Simulation summary

Ni$_{5}$AuSn$_{2}$ in Amm2 was studied in PET-OMat-S (machine-learned potential), where its average volume per atom equals 14 Å^3/atom.